{"compound": "La3NiAl5", "space_group": "P31m", "system": "neutral Ni antisite on the Al site (9-fold site), 27-atom cell, from the pure elements", "method": "DFT-r2SCAN", "E_f [eV]": 0.07}
{"compound": "(010)-oriented LiAlSe2 surface", "space_group": "Pna21", "system": "4.1 Å film", "method": "DFT-HSE06", "electron affinity (EA) [eV]": 2.91}
{"compound": "(0001)-oriented Pd3AuSb8 surface", "space_group": "R-3", "system": "7.5 Å film", "method": "DFT-r2SCAN", "density of electronic states g(E) within roughly 0.2 eV on either side of the Fermi level [states/eV per atom]": 0.589}
{"compound": "wadsleyite-type Zn2SiO4", "system": "Co-for-Zn substitution (site 2 of 3), 1 in 8", "method": "DFT-r2SCAN", "substitution energy E_sub [eV]": 0.92}
{"compound": "TiSiO4", "space_group": "P63mc", "method": "LAK", "average electron effective mass [m0]": 2.99}
{"compound": "(0001)-oriented TaSn2 surface", "space_group": "P6222", "system": "4.9 Å film", "method": "optPBE-vdW", "density of electronic states g(E) within roughly 0.2 eV on either side of the Fermi level [states/eV per atom]": 0.883}
{"compound": "La3CuN3", "space_group": "P4/mmm", "system": "neutral N vacancy (next to 1 Cu), 28-atom cell, from the pure elements", "method": "DFT-HSE06", "remark": "doubtful: it includes the strain energy of another functional's geometry", "E_f [eV]": 2.72}
{"compound": "ordered MgBr0.5I1.5", "space_group": "Pm", "system": "atomically thin sheet, 2 layers", "method": "HSE06+D3", "E_vac − E_VBM [eV]": 6.99}
{"compound": "ScNi5", "space_group": "Cmmm", "method": "DFT-PBEsol", "density of electronic states g(E) within roughly 0.4 eV on either side of the Fermi level [states/eV per atom]": 1.174, "spin polarisation near the Fermi level [%]": -19.86, "largest local spin magnetic moment μ_spin [μ_B]": 0.298}
{"compound": "IrCo5Al2", "space_group": "Amm2", "method": "PBEsol+DMFT", "largest long-lived d-shell local moment in the paramagnetic state [μ_B]": 0.692, "instantaneous d-shell moment (maximum over sites) [μ_B]": 1.558}
{"compound": "(11-20)-oriented BaLaNi2As2 surface", "space_group": "P-3m1", "system": "8.2 Å film", "method": "DFT-PBEsol", "γ_surf [J m-2]": 1.16}
{"compound": "InGa3Al2N6", "space_group": "C222", "system": "neutral H interstitial, 24-atom cell", "method": "DFT-HSE06", "calculated largest gap near EF [eV]": 2.732, "calculated occupied-unoccupied gap [eV]": 0.000}
{"compound": "InGa7PSb7", "space_group": "Cm", "system": "neutral Ga vacancy (site 7 of 7), 32-atom cell", "method": "DFT-r2SCAN", "mean radial displacement of the defect's first coordination shell (positive outward) [angstrom]": -0.245, "displacement d_max of the most displaced host atom [angstrom]": 0.307}
{"compound": "TaW4Mo3", "space_group": "Pmmm", "method": "HSE12s", "density of electronic states g(E) within roughly 0.4 eV on either side of the Fermi level [states/eV per atom]": 0.342}
{"compound": "WMn2", "space_group": "Fd-3m", "system": "Cr-for-Mn substitution, 1 in 16", "method": "DFT-r2SCAN", "substitution energy E_sub [eV]": 0.07}
{"compound": "(010)-oriented Mg2Cu surface", "space_group": "Fddd", "system": "4.5 Å film", "method": "DFT-r2SCAN", "work function φ [eV]": 3.65}